{"formula": "Ge2CO2", "sg": "I-4m2", "case": "-0.5% (001) biaxial strain", "xc": "PBE+D3", "ΔE vs. the undeformed cell [meV atom⁻¹]": 0.522, "⟨σ∥⟩ (tension positive) [GPa]": -1.384}
{"formula": "tungstic oxide", "sg": "Cmcm", "case": "+1.6% (010) biaxial strain", "xc": "GGA-PBE", "ΔE vs. the undeformed cell [meV atom⁻¹]": 6.966, "⟨σ∥⟩ (tension positive) [GPa]": 5.046}